Simulation summary

When Al2B2SbAs3 [Cm, #8] is calculated with DFT-r2SCAN, the lowest zone-centre optic mode frequency (negative when imaginary) is 39.83 cm⁻¹.